Calculated properties

According to r²SCAN, orthorhombic Nb2B3 in Cmcm has a phonon energy at which the cumulative resistivity at 77 K reaches 50% of its total of 26 meV. According to r²SCAN, Mg17Al12 in I-43m has a phonon energy at which the cumulative resistivity at 77 K reaches 50% of its total of 15 meV. At the r²SCAN level, tetragonal SrNiGe3 in I4mm shows a phonon energy at which the cumulative resistivity at 77 K reaches 50% of its total of 14 meV. According to r²SCAN, orthorhombic Ho2NiGe6 in Amm2 has a phonon energy at which the cumulative resistivity at 77 K reaches 50% of its total of 10 meV. At the r²SCAN level, tetragonal LaAl4 in I4/mmm shows a phonon energy at which the cumulative resistivity at 77 K reaches 50% of its total of 11 meV. At the PBEsol with spin–orbit coupling level, half-Heusler MgPtSb shows a phonon energy at which the cumulative resistivity at 77 K reaches 50% of its total of 9.6 meV. At the r²SCAN level, cubic Tm3Ni6Ga2 in Im-3m shows a phonon energy at which the cumulative resistivity at 77 K reaches 50% of its total of 14 meV. At the r²SCAN level, hexagonal Er5Si3 in P63/mcm shows a phonon energy at which the cumulative resistivity at 77 K reaches 50% of its total of 8.1 meV. According to r²SCAN, orthorhombic Ag3Sn in Imm2 has a phonon energy at which the cumulative resistivity at 77 K reaches 50% of its total of 7.9 meV. At the r²SCAN level, tetragonal Y4Ag3Al in P4/mmm shows a phonon energy at which the cumulative resistivity at 77 K reaches 50% of its total of 7.0 meV. According to PBEsol with spin–orbit coupling, NiAs-type NiBi has a phonon energy at which the cumulative resistivity at 77 K reaches 50% of its total of 10 meV. At the r²SCAN level, ZrCo2Si2 in I4/mmm shows a phonon energy at which the cumulative resistivity at 77 K reaches 50% of its total of 19 meV. At the r²SCAN level, tetragonal Ti4WIr3 in I4/mmm shows a phonon energy at which the cumulative resistivity at 77 K reaches 50% of its total of 12 meV. At the r²SCAN level, tetragonal Sc2MgIr4In in P4/mmm shows a phonon energy at which the cumulative resistivity at 77 K reaches 50% of its total of 12 meV. According to r²SCAN, tetragonal BaCu2As2 in I4/mmm has a phonon energy at which the cumulative resistivity at 77 K reaches 50% of its total of 6.2 meV. At the r²SCAN level, Sm3Rh2 in R-3 shows a phonon energy at which the cumulative resistivity at 77 K reaches 50% of its total of 7.5 meV. According to r²SCAN, rhombohedral Li8Pb3 in R-3m has a phonon energy at which the cumulative resistivity at 77 K reaches 50% of its total of 6.3 meV. At the r²SCAN level, hexagonal Sc3IrZn3Ge2 in P-62m shows a phonon energy at which the cumulative resistivity at 77 K reaches 50% of its total of 9.2 meV. According to PBEsol with spin–orbit coupling, tetragonal LaPtGa6 in P4/mmm has a phonon energy at which the cumulative resistivity at 77 K reaches 50% of its total of 9.4 meV. According to r²SCAN, hexagonal GaTi4N3 in P63/mmc has a phonon energy at which the cumulative resistivity at 77 K reaches 50% of its total of 26 meV. According to r²SCAN, 4H-Au in P63/mmc has a phonon energy at which the cumulative resistivity at 77 K reaches 50% of its total of 8.2 meV. According to r²SCAN, pyrite-type AuSb2 has a phonon energy at which the cumulative resistivity at 77 K reaches 50% of its total of 7.1 meV. At the r²SCAN level, rhombohedral Y3Pd4 in R-3 shows a phonon energy at which the cumulative resistivity at 77 K reaches 50% of its total of 8.6 meV. According to PBEsol with spin–orbit coupling, rhombohedral Pt3Te2 in R32 has a phonon energy at which the cumulative resistivity at 77 K reaches 50% of its total of 9.5 meV. At the PBEsol with spin–orbit coupling level, YSn2 in Cmcm shows a phonon energy at which the cumulative resistivity at 77 K reaches 50% of its total of 11 meV. At the r²SCAN level, tetragonal ScNi2Si2 in I4/mmm shows a phonon energy at which the cumulative resistivity at 77 K reaches 50% of its total of 18 meV. At the r²SCAN level, hexagonal Ni6BP2 in P-62m shows a phonon energy at which the cumulative resistivity at 77 K reaches 50% of its total of 13 meV. At the r²SCAN level, YNiGe2 in Cmcm shows a phonon energy at which the cumulative resistivity at 77 K reaches 50% of its total of 12 meV. According to PBEsol with spin–orbit coupling, Ta2Te in P4/nmm has a phonon energy at which the cumulative resistivity at 77 K reaches 50% of its total of 11 meV. According to PBEsol with spin–orbit coupling, B19 WIr in Pmma has a phonon energy at which the cumulative resistivity at 77 K reaches 50% of its total of 17 meV. According to PBEsol with spin–orbit coupling, Pt2RhSn in P4/mmm has a phonon energy at which the cumulative resistivity at 77 K reaches 50% of its total of 12 meV. At the r²SCAN level, orthorhombic NdNiGa in Pnma shows a phonon energy at which the cumulative resistivity at 77 K reaches 50% of its total of 10 meV.